DFT results

Compound  Symmetry  Method  Remark  Energy of mixing from W2SnS5Te and W2SnSe5Te in the Cm structure [meV/atom]
W2SnSeS4Te  Cm  LDA  doubtful: it includes the strain energy of another functional's geometry  14.76